Crystal & Symmetry & System & Method & Debye temperature derived from elastic moduli [K] \\
\hline
KMgAsO4 & I-4 & - & r²SCAN & 266.9 \\
orthorhombic Ga₂Cu₃Pd₃ & Pmmm, No. 47 & - & HSE & 334.6 \\
tetragonal SnHgRb₂Se₄ & I-42m, No. 121 & - & GGA-PBEsol & 148.2 \\
monoclinic SnSc₄AsTe₂ & P2/m, No. 10 & same cell size and shape as Sc₄GeAsTe₂ & HSE & 345.6 \\
rhombohedral GaZn₂Ca & R-3m, No. 166 & same cell size and shape as CaCu₂Ga & r²SCAN & 300.8 \\
tetragonal La₂Mg & I4/mmm, No. 139 & - & GGA-PBEsol & 181.8 \\
RuW3Ni2Co2Al8 & Fmmm & - & GGA-PBEsol & 381.2 \\
orthorhombic Zn₄HgS₃Se₂ & Imm2, No. 44 & - & HSE & 271.2 \\